Calculated properties

LAK ΔSCF on r²SCAN geometries gives a Ga atom (neighbours O at 1.83, 1.85 and 1.87 Å; H at 1.64 Å; nearest metal Ga at 2.98 Å; 1.64 Å from the defect) at an O vacancy holding two H (charge +2; as one H on metal and a hydroxyl; the missing O was bonded to 2 Ga and 1 Zn; nearest metals Ga at 1.8 Å, Zn at 1.9 Å, Ga at 2.8 Å, Ga at 3.2 Å and In at 3.5 Å) in amorphous In-Ga-Zn-O (In:Ga:Zn = 10:1:1) (remark: not checked against measurements; a learned potential made the glass; without the cell's charged background, about 0.2 eV higher per unit of positive charge) a Ga 2p XPS binding energy shift vs. the mean over Ga atoms in the defect-free film of 0.02 eV.

rev-vdW-DF2 gives Mo((CH3)3CN)2(N(CH3)2)2 adsorbed on Mo(321) precovered with 7.8 O per nm² (1.67 nm² cell) (remark: this method missed its lab check on clean surfaces; the layer rearranges into a higher form than its reference, and a lower one may exist; it may split as it lands; an adsorbed state may be short-lived) an adsorption energy relative to that on the clean surface (positive = destabilized) of 1.98 eV.

PBEsol on r²SCAN geometries gives interstitial H (3.3 Å into the electrode from the electrode's outer plane; nearest its centre are H at 0.0 Å, Ti at 1.8 Å and Ti at 1.8 Å) in a stack of MIM structure with a monoclinic ZrO2(010) dielectric, TiN(001) electrodes and 5.5 × 10¹⁴ cm⁻² of excess O (remark: atoms' shifts narrowly missed their lab check; one small model of the interface; a lower structure may be missing) a mean defect-induced chemical shift of the titanium 2p binding energy (initial state, 2 atoms at 1.8 Å from the defect centre) of -0.03 eV, a mean defect-induced chemical shift of the titanium 2p binding energy (initial state, 2 atoms at 1.9 Å from the defect centre) of -0.01 eV, an average initial-state N 1s BE shift due to the defect for the 2 atoms in the lower-valued of 2 groups 2.0 Å from its center of -0.06 eV, a defect-induced N 1s BE shift without final-state effects (mean of 2 atoms 2.0 Å from the defect center, higher signed value of the 2 site types there) of 0.01 eV, a mean defect-induced chemical shift of the nitrogen 1s binding energy (initial state, 2 atoms at 3.4 Å from the defect centre) of -0.01 eV and a mean defect-induced chemical shift of the titanium 2p binding energy (initial state, 3 atoms at 3.5 Å from the defect centre) of 0.04 eV.

LAK on r²SCAN geometries gives a Zn atom (neighbours O at 1.93, 2.00 and 2.01 Å; H at 1.59 Å; nearest metal Zn at 2.74 Å; 1.59 Å from the defect) at an O vacancy holding one H (charge -1; as H on metal; the missing O was bonded to 1 Ga and 3 Zn; nearest metals Ga at 1.7 Å, Zn at 1.9 Å, Zn at 2.1 Å, Zn at 2.3 Å and Ga at 3.5 Å) in amorphous gallium-zinc oxide (1:2 Ga:Zn) (remark: such values missed their lab check; a learned potential made the glass; metals trap two of the electrons, and in HSE06 such forms are almost never as stable as charge +1) a zinc-67 quadrupolar coupling C_Q of -12.0 MHz and an electric field gradient asymmetry parameter of 0.43.